Simulation summary

r2SCAN predicts that a (001) slab of rock salt barium monoxide [Fm-3m] (8.2 Å slab) has a surface energy of 0.4 J m⁻². PBE gives the (11-20) surface of TiTaC2 [R-3m] (7.7 Å film) (remark: doubtful: it includes the strain energy of another functional's geometry) a surface energy of 3.5 J m⁻². PW91 predicts that a (10-10) slab of hcp ruthenium metal [P6_3/mmc] (7.0 Å slab) (remark: doubtful: it includes the strain energy of another functional's geometry) has a surface energy of 3.0 J m⁻². PBEsol predicts that a (110) slab of Ni1 W1 [P4/mmm] (7.5 Å slab) has a surface energy of 3.0 J m⁻². PBEsol gives a (001) slab of C54 titanium digermanide [Fddd] (8.7 Å slab) a surface energy of 1.8 J m⁻². r2SCAN gives a (110) slab of lanthanum hexaboride [Pm-3m] (5.8 Å slab) a surface energy of 2.9 J m⁻². LDA gives a (100) slab of C1 N2 Ti3 [C2/m] (9.0 Å slab) (remark: doubtful: it includes the strain energy of another functional's geometry) a surface energy of 3.8 J m⁻². PBE predicts that a (001) slab of fcc palladium (9.8 Å slab) has a surface energy of 1.5 J m⁻². Experiment gives Pd (fcc, Fm-3m) a mean surface energy of 2.1 J/m². SevenNet-0 (machine-learned potential) gives a (001) slab of titanium monoselenide [Pnma] (12.3 Å slab) a surface energy of 0.7 J m⁻². LDA predicts that a (110) slab of Ge1 Ir1 Ni1 Si1 [Pmm2] (9.1 Å slab) (remark: doubtful: it includes the strain energy of another functional's geometry) has a surface energy of 1.3 J m⁻². PET-OMat-S (machine-learned potential) predicts that a (11-20) slab of Ni2 Pd1 [P-3m1] (6.5 Å slab) has a surface energy of 1.9 J m⁻². PBEsol gives a (110) slab of Cu1 Mn1 Zn2 [P4/mmm] (7.7 Å slab) (remark: doubtful: it includes the strain energy of another functional's geometry) a surface energy of 1.7 J m⁻².